First-principles data

## amorphous SiO2 with 4.1 OH groups/nm², surface O atom (bonded to Si, and to Si of the adsorbate; 0.4 Å below the adsorbate-free surface's top heavy atom) beside the adsorbed product of the step O-H* + Si(OEt)4 → O-Si(OEt)3* + EtOH, adsorbed at a surface density of 0.69 × 10¹⁴ per cm²
r2SCAN on r2SCAN+rVV10 geometries results
remark: one small patch, and a learned potential made the glass; the surface is metastable, as it has a lower form; the product may have lower forms
net Bader charge of the oxygen atom in the ground state: -1.62 e
Bader charge on core-ionised O, counting the hole's positive charge: -0.90 e

## amorphous Al2O3 with 7.2 OH per nm², surface O atom (bonded to 3 Al; 3.3 Å below the adsorbate-free surface's top heavy atom) beside intact adsorbed AlMe2(OiPr), coverage 0.90 per nm²
r2SCAN on r2SCAN+rVV10 geometries results
remark: one small patch, and a learned potential made the glass; the surface is metastable, as it has a lower form; a bond of the surface opens
net Bader charge of the oxygen atom in the ground state: -1.67 e
Bader charge on core-ionised O, counting the hole's positive charge: -0.95 e

## monoclinic hafnia, H in an interstitial position next to F in an interstitial position, charge state 0
DFT (r2SCAN) results
q_Bader(O) for one atom 2.9 Å from the defect center (higher of 2 distinct values at this distance): -1.28 e
mean Bader charge on 2 O atoms at 3.1 Å from the defect centre: -1.29 e
atoms-in-molecules (AIM) charge of one oxygen atom 3.4 Å from the defect's center: -1.34 e
atoms-in-molecules (AIM) charge of one oxygen atom 3.5 Å from the defect's center: -1.37 e
atoms-in-molecules (AIM) charge of one hafnium atom 3.7 Å from the defect's center: 2.67 e
atoms-in-molecules (AIM) charge of one hafnium atom 4.0 Å from the defect's center: 2.64 e